r2SCAN meta-GGA run on Hf3Zr4TaN8 [No. 156] finished: formation energy per atom = -1.9 eV per atom
GGA-PBEsol run on Au14CuIn [No. 38], neutral Au monovacancy (site 1 of 7), supercell size: 32 atoms, reference: pure elements finished: formation energy E_f = 0.6 eV
HSE06 hybrid DFT run on Hf3Ge [No. 1] finished: DOS within ~0.4 eV of E_F = 0.613 states/eV per atom
r2SCAN+D3(BJ)-ATM+SOC run on RhGeTe [No. 61], Bi substituting for Te, site fraction 1/8 finished: energy of substitution = 1.1 eV